DFT results

Task: estimate the r2SCAN+rVV10 result for the (010) face of monoclinic Ag₂CdO₄Si (No. 7).
Answer: surface energy 0.78 J/m²

Q: What does HSE06 give for tetragonal As₄CdMgSi₂ (No. 82)?
A: The formation energy is -0.29 eV per atom.

Task: estimate the r²SCAN result for trigonal BCo₁₂Ir₁₇Mn₃ (No. 156).
Answer: bulk modulus 260 GPa

Q: What does r²SCAN give for orthorhombic CHfSc (No. 62)?
A: The net magnetic moment is 0.24 μB per atom.

Task: estimate the r²SCAN result for monoclinic BPd₆ (No. 5) (remark: the magnetic order is undecided).
Answer: largest atomic moment 0.27 μB, magnetisation 0.05 T, size of the spin polarisation at Fermi level 33 % and lead of parallel spins over the best other order 0.0 meV per magnetic atom

Q: What does r²SCAN give for orthorhombic Al₂GeRe₂Si (No. 38)?
A: The formation energy is -0.34 eV per atom.

Task: estimate the r²SCAN result for rhombohedral ClCu₂HLa₄PtSi₃ (No. 160).
Answer: volume 21.3 Å³ per atom

Task: estimate the r2SCAN+rVV10 result for trigonal HNOW (No. 156).
Answer: density 9.42 g/cm³, energy above competing phases -55 meV/atom and cohesive energy 5.80 eV/atom